| Formula | Space group | System | Theory | Electronic DOS in a window of about ±0.4 eV centered on the Fermi energy [states/eV per atom] |
|---|---|---|---|---|
| Zr4ZnN3 | P6_3/mmc | - | PBEsol | 0.424 |
| Hf2TaSSe5 | P3m1 | neutral point defect V_Se (site 5 of 5), 36 atoms/cell | rVV10 | 0.413 |
| ZrCoZn | P31m | - | BEEF-vdW | 0.862 |
| L21 ScNi2Ga | - | point defect Hf_Sc, site fraction 1/8 | HSE06 | 0.453 |